An Al-for-La substitution neighboring an Al-for-La substitution in A-lanthanum oxide (charge +1, spin 1/2, about C1 symmetry, nucleus: Al with 4 O at 1.77 to 1.85 Å and 1 Al at 2.65 Å, part of the defect, 3.35 Å from the atom with the most spin) was studied in DD-PBE0 on HSE06 geometries, where its ²⁷Al nuclear quadrupole coupling constant (NQCC) equals 11.6 MHz and its site spin magnetisation (Voronoi-cell integration) equals -0.003 electrons.
Within PBEsol on rescaled r2SCAN geometries, a free-standing (110) slab, 1.14 nm thick, of Cu (copper) (Fm-3m) (9 atomic layers, with 5.5 H atoms/nm² adsorbed in an ordered layer on the top face, 300 K, current along [1-10]) (remark: not checked against measurements) is found to have a G_ball/W (ΔEF = -0.2 eV) of 9.73 G₀/nm, a G_ball/W (ΔEF = -0.1 eV) of 11.1 G₀/nm, a G_ball/W (ΔEF = +0.1 eV) of 10.5 G₀/nm and a G_ball/W (ΔEF = +0.2 eV) of 10.3 G₀/nm.
Within DFT-HSE06, a Ge-for-Si substitution in alpha-silicon nitride (on the 6c site with 4 N neighbours at a mean 1.74 Å) (remark: a charge may not be stable; a further charge may be stable; the carriers may be the host's own) is found to have a q_min (lowest stable charge state) of -4 e.
Within DFT-r2SCAN, amorphous indium tin zinc oxide with In:Sn:Zn = 4:1:1 (remark: a learned potential made the glass) is found to have an average In-O bond length of 2.189 angstrom, an average Sn-O bond length of 2.076 angstrom and an average Zn-O bond length of 2.045 angstrom.
an N,N'-dimethylacetamidinate (Me-amd) overlayer on the Al-terminated Ni2Al3(10-11) surface (1.93 nm² cell, Me-amd: N,N'-dimethylacetamidinate) was studied in rev-vdW-DF2, where its WF at 0.5 per nm² equals 3.29 eV, its mean Bader charge per adsorbate at 0.5 per nm² equals -0.97 e, its WF at 1.0 per nm² equals 2.84 eV, its mean Bader charge per adsorbate at 1.0 per nm² equals -0.98 e, its WF at 1.6 per nm² equals 2.50 eV and its mean Bader charge per adsorbate at 1.6 per nm² equals -1.00 e.
Within rev-vdW-DF2//r2SCAN+rVV10, HCOOH adsorbed on hydroxylated monoclinic HfO2(001), with 7.6 bridging OH per nm² (coverage 0.95 per nm², reacted: split into CHO2 (on Hf) and H (on O), 1 O-H bond opened) (remark: not checked against measurements; other products may be lower) is found to have an energy change on reactive adsorption of the gas-phase molecule (negative if exothermic) of -1.42 eV.
Within rev-vdW-DF2 on r2SCAN+rVV10 geometries, the reaction Hf-O + HCl → Hf-Cl + H-O of one molecule with one Hf-O bond in a-HfAl2O5 (at one 2.07 Å bond picked as typical, with the attacked Hf bonded to 7 O, and the leaving O to 1 Al and 2 Hf at angles of 109° and 114° to the bond) (remark: the same calculation in r2SCAN+rVV10 missed its lab check on reaction energies; a learned potential made the glass; other bonds change too; the search is unsure in glasses with a metal; the molecule falls apart with no barrier; the attacked bond doesn't fully break) is found to have an energy change on reaction, starting from the free gas and the gas-free glass (negative when favoured) of 2.18 eV.
Within DFT-r2SCAN, interstitial H in amorphous In-Ga oxide (In:Ga = 1:2) (180-atom sample no. 7) (remark: a learned potential made the glass; not checked against measurements; the RPA puts such levels lower in energy) is found to have a +1/-1 transition level depth below the conduction band edge, from the global-minimum site of each charge state of -0.76 eV.
the abstraction HfF4(g) + GeH3(g) → HfF3(g) + GeH3F(g) was studied in PW6B95-D3(BJ)//ωB97X-D3(BJ) (remark: the same calculation in ωB97M-V missed its lab check on transition metals' reaction enthalpies; strong spin-orbit coupling is left out), where its ΔH of reaction at 298 K equals 126.0 kJ mol⁻¹.
Within r2SCAN on HSE06 geometries, Li on Mg's site next to Li on Mg's site in MgO (Fm-3m) (charge -1, spin 1/2, about C2v symmetry, nucleus: O with 4 Mg at 2.04 to 2.06 Å and 2 Li at 2.10 to 2.11 Å, 3.12 Å from the atom with the most spin) (remark: HSE06, which gave the structure, may spread the hole too far) is found to have a ¹⁷O quadrupolar coupling constant CQ of -1.77 MHz and a site spin magnetisation (Voronoi-cell integration) of 0.098 electrons.
Within DD-r2SCAN, O on C's site next to a vacancy of Si in 3C-SiC (F-43m) (in its lowest form at each charge) (remark: the spin is unsure; not checked against measurements) is found to have an Ω_rel at q = 0 of -1.2 Å^3, a dE_f/dε for biaxial strain in the (001) plane, tension positive, q = 0 of 24 meV/%, a rate of change of the formation energy with uniaxial-stress tensile strain along [110], q = 0, lowest value over orientations of -21 meV/% and a maximum ∂E_form/∂ε over orientations, uniaxial tension along [110] with lateral relaxation, charge state 0 of 47 meV/%.
Mo-site Pt at an edge dislocation with b ∥ ⟨100⟩ in Mo (molybdenum) (Im-3m) (Burgers vector ⟨100⟩, line along ⟨011⟩, glide plane (011), one defect per 8.9 Å of line) was studied in RPBE on PBEsol geometries (remark: the same calculation in r2SCAN missed its lab check in other metals), where its defect–dislocation binding energy, positive for attraction equals 1.33 eV.